{"compound": "thermal ALD of Ir on Ir(211) from Ir(acac)3, then O2", "system": "doses: 10 Pa for 2 s then 100 Pa for 10 s, with 5 s purges, acac: acetylacetonate", "method": "a mean-field microkinetic model on optB88-vdW//rev-vdW-DF2 (worse than guessing on published processes)", "remark": "this model missed its lab check; every site acts as a step edge in the model; the model has no sink for the precursor's carbon, so any that stays limits growth; crowding rests on a rough rule; self-limited growth", "net Ir deposition per ALD cycle at 300 °C [atoms/nm²]": 1.4}